First-principles data

- short-circuited W(110)/Pca2_1-Hf0.5Zr0.5O2(001)/W(110) heterostructure, 8 cation planes thick, ordered alloy, bcc W strained to fit the film, abrupt single-domain model, polarization counted from cubic fluorite, with 1/2 F added for each outermost cation at its top interface, polarized toward the top interface, planes counted from the interface that the polarization points away from: r2SCAN+rVV10 (remark: not checked against measurements) average Bader charge of the cations in cation plane 7 2.67 e, average Bader charge of the cations in cation plane 8 2.39 e